DFT results

Q: What does r²SCAN give for an O atom (bonded to 4 Zn; 3.00 Å from the defect) at interstitial H (charge -1; as H on metal; nearest metals Zn at 1.6 Å, Zn at 2.4 Å, Zn at 2.4 Å, Zn at 2.7 Å and Zn at 3.2 Å) in amorphous In-Zn oxide (In:Zn = 1:3) (remark: not checked against measurements; a learned potential made the glass; usually not the lowest form at this charge; includes a lasting rearrangement of the glass; without the cell's charged background, about 0.2 eV higher per unit of positive charge; with the core hole its sign may differ)?
A: The O 1s binding energy shift in the initial-state approximation, relative to the O mean in the pristine film is 0.00 eV and the initial-state O 1s core-level binding energy shift relative to the same atom in the defect-free structure is -0.11 eV.

Q: What does GGA-PBEsol give for the band of the C-H stretch of CH3 bonded to N (the highest in wavenumber of 3 such; one mode per cell) at the reacting site after the step SiMe3(NMe2) → SiMe3* + NMe2* on pristine hexagonal La2O3(0001) (cell covering 1.2 square nanometres) (remark: such values missed their lab check in r2SCAN+rVV10; the product may have lower forms)?
A: The wave number (harmonic) is 2913 cm-1.